| Crystal | Functional | Energy relative to the starting structure [eV] |
|---|---|---|
| Si: silicon with 1 C, 2 O and 2 H added, structure fb5de0 | PBEsol | -6.72 |